Calculated properties

| Formula | Symmetry | System | Functional | Remark | Result |
|---|---|---|---|---|---|
| DyP(110) surface | Fm3̄m | half a plane of DyP termination above DyP | r²SCAN | - | tensile surface stress averaged over directions 0.6 N/m |
| Cd₃O₄Zn | Pmn2₁ | antisite Cd on the Zn sublattice, at the defect's most favorable μ limit | r2SCAN with HSE06 band edges | - | formation energy with Fermi level in mid gap 0.38 eV |
| AuMg₄Sr(101) surface | Pmma | half a plane of Mg termination above Sr | r²SCAN | - | surface energy 0.74 J/m² |
| WGe2 | Pnma | (100) surface, ending in Ge over Ge and 2 W | r²SCAN | - | surface energy 1.95 J/m² |
| bixbyite In₂O₃ | - | complex of C substituting for O and Ga substituting for In | HSE06 | - | net spin moment (charge +4) 0 μB; net spin moment (charge +3) 1 μB; net spin moment (charge +2) 0 μB |
| WO3 | P-421m | interstitial H | r2SCAN with HSE06 band edges | The perfect crystal gains by a distortion that a defect or a carrier set off in another calculation, so it is probably unstable at 0 K, and these numbers are for the undistorted form | transition level below conduction band (+1/0) 0.01 eV |
| YMgGa | P-62m | (0001) surface, ending in Y3Ga over Mg3Ga2 | r²SCAN | - | work function 3.44 eV |
| HInO₄Se | P1̄ | Mg substituting for In, lattice site 2i, frac. coords [0.31, 0.69, 0.49] | r2SCAN with HSE06 band edges | further charges may be stable | transition level above valence band (0/-1) 1.70 eV; transition level below conduction band (0/-1) 3.46 eV |